DFT results

## Ag (space group Fm-3m, cubic), free-standing [111] NW (diameter 0.47 nm), 7 atoms per repeat
DFT-r2SCAN results
remark: magnetic here, unlike the bulk, perhaps spuriously; another spin state competes
density of states at the Fermi level: 0.584 states/(eV atom)

## hydroxylated α-Al2O3(0001), with 15.3 bridging OH per nm², surface O atom (bonded to 2 Al, and to Si of the adsorbate; accepting an H bond from O; 0.1 Å above the adsorbate-free surface's top heavy atom) beside the adsorbed product of the step O-H* + Si(OEt)4 → O-Si(OEt)3* + EtOH, coverage 0.73 per nm²
HSE06 ΔSCF on r²SCAN+rVV10 geometries results
remark: its lab check passed, but had no case like this; the product may have lower forms
O 1s core-electron binding energy (CEBE) from the adsorbate-free substrate's vacuum level on a scale anchored to one measured line: 535.35 eV
EB(O 1s) − EB(substrate O 1s): 1.19 eV

## Si–N bond cleavage in the silicon nitride cluster model Si(NH2)3-NH2 by two HF molecules in aqueous solution, 3 further explicit waters, etchant at 1 mol/L, its parts already together, associative path
DLPNO-CCSD(T)/CBS//B3LYP-D4 plus ωB97M-V/SMD solvation results
remark: this method missed its lab check
relative Gibbs energy of the post-reaction complex (25 °C, separated reactants as zero): -117.9 kJ mol⁻¹

## quartz (SiO2) (space group P3221, trigonal), cadmium dopant on a silicon site, net spin 1 μB at charge +1 and 0 μB at charge 0
DD-r²SCAN results
remark: it has rearranged away from the named sites; the same atoms are lower as another defect; such values missed their lab check
vertical transition energy for radiative electron capture, initial charge state +1: 5.64 eV
E_opt (vertical), electron photoionization to the conduction band from charge 0: 8.93 eV
vertical luminescence energy for valence-band hole capture, initial defect charge 0: 1.65 eV
vertical excitation energy from the VBM to the defect level, initial charge state +1: 4.94 eV

## monoclinic HfO2, yttrium dopant on a hafnium site, net spin 2 μB at charge +1 and 1 μB at charge 0
HISS results
remark: the same atoms are lower as another defect; the host also self-traps holes; such values missed their lab check
vertical excitation energy from the VBM to the defect level, initial charge state +1: 2.07 eV

## Al/Co-terminated CoAl(110) with adsorbed HCN
detailed balance with unit sticking on r²SCAN+rVV10//rev-vdW-DF2 results
remark: the same calculation in rev-vdW-DF2 missed its lab check on binding energies; the slab's lower magnetic state isn't used
desorption rate constant at 200 °C, log10(k/s⁻¹): -10.8
desorption rate constant at 300 °C, log10(k/s⁻¹): -5.9
desorption rate constant at 400 °C, log10(k/s⁻¹): -2.6

## clean AlAs(110), band of the bend of AsH bonded to Al and C (the higher in wavenumber of 2 such; one mode per cell) at the reacting site after the step AsH2C(CH3)3(g) → AsHC(CH3)3* + H* (at two bonded surface atoms (bare Al and bare As)), 1.4 nm² cell
DFT-PBEsol results
remark: not checked against measurements; the product may have lower forms
infrared intensity per cell for polarization perpendicular to the surface: 4.3 km/mol

## reaction Ti(CH3)2Cp2* → Ti(CH2)(CH3)Cp2* + H* on Si-terminated C54-TiSi2(111)
optB88-vdW//rev-vdW-DF2 results
remark: this method puts whole depositions too far uphill
surface reaction energy ΔE, each adsorbate in its own cell: -0.46 eV

## NiAl (space group Pm-3m), randomly placed interstitial N atoms, 2.8 per 100 lattice sites
DFT-PBEsol results
RMS atomic displacement from lattice sites: 0.12 Å
largest principal strain against the perfect crystal at equal volume (in any cell, uncertain by up to 2 points): 0.7 %
mean number of aluminum neighbours around an interstitial: 4
mean number of nickel neighbours around an interstitial: 2

## molybdenum silicide (Mo3Si) (space group Pm-3n, cubic), tungsten dopant on a molybdenum site
RPBE results
remark: not checked against measurements
ΔEf relative to the most stable W site (Mo-rich limit set by E_f = 0 for a native defect): 0.37 eV
ΔEf relative to the most stable W site (Si-rich limit set by E_f = 0 for a native defect): 0.00 eV
formation energy above that of the most favorable W site, for chemical potentials at the middle of their allowed range: 0.00 eV

## Si(100)-(2×1) with one H on each dimer atom and adsorbed H2O, coverage 0.85 per nm², intact
ωB97M-V//r²SCAN+rVV10 results
remark: not checked against measurements
E_ads (negative for stable adsorption): -0.26 eV

## decomposition of surface-bound COOH to surface-bound CO2 and hydrogen adatom on Mo(321)
r²SCAN+rVV10//rev-vdW-DF2 results
remark: the same calculation in rev-vdW-DF2 missed its lab check
transition-state energy relative to the adsorbed reactant: 0.66 eV

## pristine Ru(0001) slab, band of the up-and-down vibration of H bonded to three Ru (2 modes per cell) at the reacting site after the step H2 → H* + H* (H2 dissociates at a bond to H), 1.0 nm² cell
r²SCAN+rVV10 results
remark: such values missed their lab check in r2SCAN+rVV10; the product may have lower forms
lowest harmonic frequency in the band: 1117 cm⁻¹
harmonic vibrational frequency of the band's highest mode: 1124 cm⁻¹

## 4H-SiC, nitrogen dopant on a carbon site adjacent to a fluorine dopant on a carbon site, in its lowest form at each charge
DFT-r2SCAN results
remark: not checked against measurements
lowest principal elastic dipole moment at charge 0 (positive sign: defect expands the lattice): -8.2 eV
middle principal value of the elastic dipole tensor Pij at q = 0 (positive = expands the crystal): 5.9 eV
largest eigenvalue of the defect force-dipole tensor at charge 0 (positive when the defect expands the lattice): 25.9 eV

## SrNiSn3 (space group I4mm), r2SCAN structure
DFT-HSE06 results
ballistic conductance per unit area across the (001) plane: 0.311 ×10¹⁵ S/m²
ballistic conductance per unit area across the (100) plane: 0.397 ×10¹⁵ S/m²
ballistic conductance per unit area across the (110) plane: 0.397 ×10¹⁵ S/m²
ballistic conductance per unit area across the (101) plane: 0.394 ×10¹⁵ S/m²
ballistic conductance per unit area across the (111) plane: 0.397 ×10¹⁵ S/m²

## fluorinated rutile SnO2(110) surface with F coverage of 9.3 nm⁻², reaction Sn* + 4 F* + 2 Hhfac(g) → Sn vacancy + SnF2(hfac)2(g) + 2 HF(g) at a top Sn atom (originally bonded to 5 O and 1 F), 1.29 nm² cell
r²SCAN+rVV10 results
remark: this method missed its lab check on which materials etch; sensitive to the slab's thickness
overall ΔE per removed atom: 5.13 eV

## P42/nmc-phase Hf0.5Zr0.5O2 whose cation sites are 3.12% Be and whose O sites are 1.56% vacant, the vacancies compensating the dopant, clamped to the polar phase's (001) plane at 0% biaxial strain, in its own lowest orientation, one quasi-random Zr16Hf15BeO63 cell
HSE06 on r²SCAN+rVV10 geometries results
remark: not checked against measurements; the tetragonal cell is distorted, and is tetragonal only on average
computed bandgap (counting any defect levels): 5.69 eV

## Ga-site-doped GaAs (F-43m) with 6.9×10²⁰ Sn atoms per cm³ (3.12% of that sublattice), periodic array of neutral dopants, at the undoped r2SCAN lattice, no spin-orbit coupling
HSE06 on r²SCAN geometries results
remark: not checked against measurements
L-valley energy relative to the conduction band minimum in the undoped host: 0.411 eV
doping-induced change in the conduction valley offset EL − Ec: 0.004 eV

## pristine (111) facet of Cu, ordered monolayer of the amine C4H11N (R-NH2 → RNH2*, R = butyl), 4.55 molecules per nm², 1 per cell
BEEF-vdW on rev-vdW-DF2 geometries results
remark: not checked against measurements
reaction energy per molecule relative to the uncoated surface and gas-phase molecules (negative = favorable): -0.54 eV
surface work function prior to functionalisation: 4.98 eV

## hydrogen interstitial (H_i) in a-In-Ga-Zn-O with In:Ga:Zn = 1:4:1, 174-atom sample no. 5
HISS + transition-state theory with r²SCAN prefactors results
remark: a learned potential made the glass; the activation energy is too high, to judge by measurements; the highest saddle's energy is only estimated
Arrhenius Ea of defect diffusivity D, charge +1, 100–400 °C: 1.63 eV
log10 D0 (cm²/s), q = +1, 100–400 °C: -1.0

## Al/Sc-terminated Al3Sc(111) with adsorbed CH3CCH
rev-vdW-DF2 results
remark: this method missed its lab check
adsorption energy (negative values indicate binding): -2.22 eV
formation energy referenced to gas-phase CH4 and H2: 2.61 eV

## polar orthorhombic Hf0.5Zr0.5O2 (space group Pca2_1) with 3.12% of the cations replaced by Gd and 1.56% of the anions replaced by F, stress-free, one quasi-random Zr16Hf15GdO63F cell, uniform polarization reversal with oxygen crossing the cation planes, through Pbcm
DFT-PBEsol results
remark: not checked against measurements
polarization switching barrier: 147.9 meV per formula unit
energy of the switched state relative to the initial state, with the dopant sites unchanged: 0.5 meV per formula unit
spontaneous polarisation along c, taken as half the switched charge: 66.0 μC/cm²

## V_O defect in the interface region of a-Al2O3 on a-InGaZn4O7, 6.4 Å into the amorphous InGaZn4O7 from interface 1, at a site bonded to 1 Ga + 1 In + 2 Zn
DFT-HSE06 results
remark: one site in one model; a metastable level; the glass itself may hold the carrier; this method missed its lab check
E(+1/0) − EV, with EV of amorphous InGaZn4O7: 1.79 eV
conduction band minimum of amorphous InGaZn4O7 minus the (+1/0) charge transition level: 0.68 eV
E(+1/0) − EV, with EV of amorphous Al2O3: 1.47 eV
conduction band minimum of amorphous Al2O3 minus the (+1/0) charge transition level: 3.97 eV

## oxygen vacancy in amorphous In–Zn–O (In:Zn = 1:3), 153-atom sample no. 4, Fermi level at the conduction band minimum, against ½O2
DD-PBE0 results
remark: a learned potential made the glass; not checked against measurements
formation plus migration energy for long-range diffusion, from the lowest-energy site, charge state +2: 3.89 eV

## reaction 2 Rh(acac)(CO)2(g) + 11 AlH3(N(CH3)3)(g) → Rh2Al9(s) + 2 AlH2(acac)(g) + 11 N(CH3)3(g) + 4 CO(g) + 29/2 H2(g), acac: acetylacetonate
ωB97M-V with measured sublimation enthalpies and rev-vdW-DF2's formation energy of the solid results
remark: this method missed its lab check
ΔH(298 K) of reaction: -6.26 eV

## V_O defect in the interface region of a-Al2O3 on a-InGaZnO4, 2.4 Å into the amorphous InGaZnO4 from interface 1, total charge +1, reaction: H in the O vacancy → the vacancy + H on a nearby anion
DFT-r2SCAN results
remark: one path at one site in one model; the products have a lower arrangement; not checked against measurements
reverse energy barrier: 0.94 eV

## clean GaN(0001) with a 2×2 Ga-adatom reconstruction, reaction PH3(g) → PH2* + H* (dissociative adsorption; PH2 goes to the Ga rest atom and H to the Ga adatom) at an adatom and the nearest rest atom (bare Ga and bare Ga), 1.05 nm² cell
r²SCAN+rVV10 results
remark: this method missed its lab check on barriers
forward reaction barrier from the adsorbed state: 0.72 eV
apparent barrier referenced to separated reactants: -0.58 eV
barrier for the reverse reaction: 1.08 eV

## otherwise H-covered Ge0.875Sn0.125(001)-2×1, strained to the lattice of Ge (−1.9%), reaction Cl* + H* → HCl(g) (recombinative desorption) at neighbouring atoms of two dimers in one row (Ge-Cl and Ge-H), 2.56 nm² cell
r²SCAN+rVV10 results
remark: not checked against measurements; one random arrangement of the alloy
reaction energy including product desorption: 2.16 eV
reaction energy to the adsorbed products, before desorption: 2.02 eV
desorption energy of the volatile product: 0.15 eV

## the aqueous cleavage of the Mo-O bond of MoO2(OH)-OMoO2OH (a cluster model of MoO3) by HF, 3 further explicit waters, etchant at 1 mol/L, a path on which the metal first binds the new group
ωB97M-V/C-PCM//B3LYP-D4 results
remark: this method missed its lab check; the change with temperature is unreliable; the metal has fewer neighbors than in many solids, so may react far more easily than its film; the metal may hold too few waters; ωB97M-V's barriers on metals are below measured ones; forms with a further bridge, which can be much lower, were left out
log10 k (Eyring, per bond, k in s⁻¹, 80 °C, 1 M etchant): 0.6

## free-standing α-Ga2O3(01-12) slab (corundum, R-3c) with 4 cation layers, indexed on a 5.0 × 5.0 × 13.4 Å cell, bare
r²SCAN+rVV10 results
remark: not checked against measurements; the k-mesh can miss a band edge
average bulk-based EA of the two surfaces: 3.71 eV

## detachment of acac from SiH3 in SiH3OC(CH3)(CHC(CH3)(O))* on Rh(211), with both fragments remaining adsorbed, acac: acetylacetonate
RPBE//rev-vdW-DF2 results
remark: not checked against measurements; a lower, chelated state may have been missed; a bond is so stretched that an adsorbate may be little more than its pieces
surface reaction energy ΔE, each adsorbate in its own cell: -1.61 eV

## elementary step NH3(ads) + O(ads) → NH2(ads) + OH(ads) on the Si-terminated (111) surface of CoSi2
harmonic transition-state theory on optB88-vdW//rev-vdW-DF2 results
remark: the same calculation in rev-vdW-DF2 missed its lab check on barriers
log10 kb (s⁻¹ per site, unit coverages) at 300 °C: 8.1